Computed values

| Compound | Space group | Functional | Result |
|---|---|---|---|
| AgLaYAl | F4̄3m, cubic | AM05 | formation energy per atom -0.28 eV/atom |
| Hf₂TaAlC₄ | Pmmm, orthorhombic | SevenNet-l3i5 (machine-learned potential) | bulk modulus K 238 GPa |
| PdCd | Pnma, orthorhombic | LDA | near-Fermi-level density of states (DOS, window half-width ≈ 0.2 eV) 0.408 states/eV per atom |
| TaNb2Ti2Mo | Cmmm | r2SCAN | atomic volume 17.3 Å3/atom |